DFT results

Formula, Symmetry, Functional, Calculated band gap [eV]
Ti2Ni2Si, Immm, hybrid DFT (HSE06), 0.00